Computed values

Crystal & Symmetry & Theory & Remark & Energy of mixing ΔE$_{mix}$ (reference states: BiRuO$_3$ and TiRuO$_3$, both in space group R3c) [meV atom⁻¹] \\
\hline
TiBiRu$_2$O$_6$ & No. 146 & r²SCAN+rVV10 & doubtful: it includes the strain energy of another functional's geometry & 93.26 \\